| formula | system | theory | remark | result |
|---|---|---|---|---|
| a Si vacancy near the interface of SiO2 on 4H-SiC(11-20) | 0.7 Å into the 4H-SiC from interface 2, at a site bonded to 3 C + 1 O | TASK | one site in one model; the defect moves or rebonds away from this site; includes a wider rearrangement of the stack; its rebonding leaves an atom further out short of a bond; a broken-symmetry spin state; the same calculation in HSE06 missed its lab check | effective correlation energy U_eff at charge state 0 -0.95 eV; effective correlation energy U_eff at charge state -1 1.03 eV |
| amorphous oxide of In and Zn in the atomic ratio 2:1 | O atom (neighbours Zn at 1.90 Å (which has 4 O), In at 2.05 Å (5 O), In at 2.13 Å (5 O), Zn at 2.46 Å (5 O)), quenched structure 8, no defects, broadening of 1 eV, energy axis shifted so the ZnO peak matches experiment | r²SCAN with a full core hole | such values missed their lab check; a learned potential made the glass | O K-edge absorption threshold (taken at a cross-section of 0.25 Mb) 531.54 eV; normalized first moment of the O K-edge XAS spectrum over 528–548 eV 538.42 eV; oxygen K-edge absorption peak energy (1st of 3 peaks) 532.9 eV; O K-edge absorption peak energy (2nd of 3 peaks) 534.6 eV; position of the 3rd of 3 oxygen K-edge X-ray absorption peaks 538.2 eV |